Simulation summary

At the r2SCAN+rVV10 level, the reaction O-Ga(NMe2)2* + NH3 → O-Ga(NH2)(NMe2)* + HNMe2 (co-reactant's ligand exchange; following O-H* + Ga(NMe2)3 → O-Ga(NMe2)2* + HNMe2; the grafted Ga is bonded to one O and one OH of the surface) on OH-terminated α-cristobalite SiO2(101) with 4.9 OH nm⁻² as single silanols (1.63 nm² supercell) (remark: not checked against measurements; includes a rearrangement of the surface) shows a reactant E_ad (negative for exothermic adsorption) of -0.85 eV.

At the LAK + Landauer transport level, Cu at the (221)[1-10] Σ9 STGB of bcc Mo (occupying Mo lattice sites, 1.12 solutes per nm²) (remark: the same calculation in r2SCAN missed its lab check on pure metals' clean boundaries; may not be converged) shows an additional specific resistance due to the solute of -0.042 fΩ m², an AR of 0.902 fΩ m², an average probability of electron reflection of 51.0 % and a Landauer G/A of 0.5646 ×10¹⁵ S/m².

At the r2SCAN meta-GGA level, an O atom (bonded to 1 Ga and 2 Zn at 1.83 to 2.01 Å) in amorphous Ga-Zn mixed oxide with a molar Ga-to-Zn ratio of 1:2 (pristine, quenched model 6) (remark: such values missed their lab check; a learned potential made the glass) shows a nuclear quadrupole coupling constant C_Q of ¹⁷O of 3.95 MHz and an electric-field-gradient (EFG) asymmetry η of 0.69.

At the LAK on r2SCAN geometries level, a Ga atom (bonded to 4 O; 3.21 Å from the defect) at an O vacancy (charge +2; the missing O was bonded to 1 Ga and 2 Zn; nearest metals Ga at 2.2 Å, Zn at 2.4 Å, Zn at 2.6 Å, Ga at 3.2 Å and Ga at 3.5 Å) in amorphous 1:4:1 indium-gallium-zinc oxide (remark: such values missed their lab check; a learned potential made the glass; includes a lasting rearrangement of the glass) shows a ⁷¹Ga quadrupolar coupling constant C_Q of -15.0 MHz.

According to ωB97M-V/C-PCM//B3LYP-D4, HF attack on SiF3-CH2Si(OH)3 (a cluster representing SiC or SiCO) in water leading to Si–C cleavage (3 extra explicit H2O, [etchant] = 1 M, associative pathway) (remark: this method missed its lab check) has a Gibbs energy change ΔG for forming the prereaction complex from the separated reactants at 25 °C of 23.4 kJ/mol, a Gibbs free energy of the first transition state (Si-F bond formation and H transfer) relative to the separated reactants at 25 °C of 38.3 kJ/mol, a G_rel of the intermediate (adduct, 25 °C, separated reactants as reference) of 23.0 kJ/mol, a free energy of the second transition state with respect to the isolated reactants, Si–O bond making, Si–C bond breaking and H transfer, 25 °C of 143.3 kJ/mol and a Gibbs free energy of the product complex relative to the separated reactants at 25 °C of -71.4 kJ/mol.

At the r2SCAN + T-matrix and Boltzmann transport level, a Pt_Ga center in As1 Ga1 (defect charge +1, concentration 1e20 cm⁻³, carrier-phonon scattering not included) (remark: this method missed its lab check on dopants that give free carriers; the defect's scattering is probably a little low; rough, as its electronic state depends on the k-points; rough, as its distortion may be an artifact of one k-point; sensitive to a small gap between the defect's levels) shows a lattice contribution to thermal conductivity at 300 K including boundary scattering with L_b = 20 nm of 4.79 W/(m K), a lattice contribution to thermal conductivity at 300 K including boundary scattering with L_b = 100 nm of 7.86 W/(m K) and a lattice contribution to thermal conductivity at 300 K including boundary scattering with L_b = 1000 nm of 10.2 W/(m K).

At the RPBE//rev-vdW-DF2 level, HCOOH* → CHOH* + O* on Ir(111) precovered with 2.9 CH2CHCH2/nm² (surface cell area 1.03 nm²) (remark: not checked against measurements) shows a reaction energy for separately adsorbed reactants and products of 0.65 eV.

According to r2SCAN on r2SCAN+rVV10 geometries, an F atom (in F4Mo; bonded to Mo; F-Mo 1.83 Å; one of 2 alike) of reacted MoF6 (split into F3Mo (on N) and 3 × F (on Si)) on adsorbate-free β-Si3N4(0001) (θ = 0.67 nm⁻²) (remark: the surface is metastable, as it has a lower form; other products may be lower; less sure, as electrons probably drifted into a level that the hole pulls down) has a Bader charge on core-ionised F, counting the hole's positive charge of 0.06 e and an extra electrons in the adsorbate's Bader volumes with the core hole relative to the ground state (overestimate of charge transfer) of 0.51.

According to rev-vdW-DF2, the reaction Ru(tmm)(CO)3* → Ru(tmm)(CO)2* + CO* on Ru(10-15) precovered with 11.8 H per nm² (1.69 nm² cell, tmm: trimethylenemethane) (remark: this method missed its lab check on clean surfaces' barriers; the clean surface's value is doubtful) has a difference in gas-referenced transition-state energy between the covered and clean surfaces (covered − clean) of 1.18 eV.

At the RPBE//rev-vdW-DF2 level, Ni(iPr-amd)2* → Ni(CH3CH(CH2)NC(CH3)NCH(CH3)CH3)(iPr-amd)* + H* on Al/Ni-terminated NiAl(110) with 4.9 C2H5 per nm² preadsorbed (1.64 nm² cell, iPr-amd: N,N'-diisopropylacetamidinate) (remark: the barrier may be too high, as the path starts above the reactants' lowest state) shows an apparent activation barrier, referenced to the gas-phase reactant of 4.08 eV.

At the rev-vdW-DF2//r2SCAN+rVV10 level, the reaction S-H* + Si2Cl6 → S-Si(SiCl3)Cl2* + HCl (first ligand exchange; SiCl3 = trichlorosilyl) on zinc-blende ZnS(110), one H2S per top Zn site, one third split into SH and H (1.22 nm² surface cell) (remark: not checked against measurements; the reference surface relaxed to a lower form) shows a pre-reaction adsorption energy, negative when bound of -0.43 eV, a reaction energy with both reactants and products at infinite separation of -0.09 eV, a reaction energy from separated reactants to separated products, best site found of -0.25 eV, an energy of the adsorbed products relative to the separated reactants, before desorption of -0.37 eV and an E_des of the gaseous product of 0.28 eV.

According to r2SCAN meta-GGA, Ga-site Zn at an a+c mixed threading dislocation (TMD) in Ga1 N1 in No. 186 (Burgers vector b = 1/3⟨11-23⟩, ξ ∥ [0001], glide plane (1-100), most stable core structure found, defect spacing of 10.4 Å along the dislocation line) (remark: this method missed its lab check in Si; may not be converged with the cell's size; the clean core glided as it trapped holes) has a segregation energy to the dislocation with E_F at VBM + 0.5 eV, sign chosen so that positive means attraction of 1.22 eV and a segregation energy to the dislocation with E_F at VBM + 1.99 eV, sign chosen so that positive means attraction of 0.79 eV.